Calculated properties

formula, symmetry, theory, calculated energy band gap [eV]
Sb3Al2AsN2P2, #8, SG4, 0.00